Calculated properties

| compound | space group | system | functional | result |
|---|---|---|---|---|
| triclinic C$_{16}$H$_{20}$S$_{2}$ | P$\bar{1}$ | under 2 GPa pressure | r²SCAN+D3(BJ) | d$_{max}$ from H to its first coordination shell 1.092 Å; relative volume variation -10.96 % |
| triclinic C$_{6}$H$_{4}$F$_{8}$N$_{2}$O$_{6}$ | P$\bar{1}$ | under 0.5 GPa pressure | HSE06+D3 | d$_{max}$ from H to its first coordination shell 1.091 Å; relative volume variation -4.050 % |
| C52H46O4 | P-1 | at 3 GPa | rVV10 | d$_{max}$ from H to its first coordination shell 1.105 Å; relative volume variation -12.27 % |
| C10H10Cl2CdN6O2 | P-1 | - | HSE06+D3 | d$_{max}$ from H to its first coordination shell 1.083 Å |
| triclinic C$_{16}$H$_{4}$Cl$_{4}$N$_{4}$ | P$\bar{1}$ | under 4 GPa pressure | HSE06+D3 | d$_{max}$ from H to its first coordination shell 1.079 Å; relative volume variation -18.10 % |
| C10H4Br2N4S4 | P21/c | at 1 GPa | r²SCAN+D3(BJ) | d$_{max}$ from H to its first coordination shell 1.081 Å; relative volume variation -6.588 % |
| triclinic C$_{30}$H$_{20}$ | P$\bar{1}$ | - | HSE06+D3 | d$_{max}$ from H to its first coordination shell 1.085 Å |
| C4H7BrINS2 | Cc | at 6 GPa | r²SCAN+D3(BJ) | d$_{max}$ from H to its first coordination shell 1.094 Å; relative volume variation -19.81 % |
| triclinic C$_{10}$H$_{12}$N$_{2}$O$_{8}$S$_{2}$ | P$\bar{1}$ | - | HSE06+D3 | d$_{max}$ from H to its first coordination shell 1.081 Å |
| La4HF3Cl8 | Imm2 | at 0.5 GPa | HSE06+D3 | d$_{max}$ from H to its first coordination shell 2.382 Å; relative volume variation -2.686 % |
| triclinic C$_{11}$H$_{7}$AuIN | P$\bar{1}$ | under 8 GPa pressure | r²SCAN+D3(BJ) | d$_{max}$ from H to its first coordination shell 1.079 Å; relative volume variation -24.28 % |
| triclinic C$_{6}$H$_{16}$O$_{14}$ | P$\bar{1}$ | under 8 GPa pressure | HSE06+D3 | d$_{max}$ from H to its first coordination shell 1.020 Å; relative volume variation -14.42 % |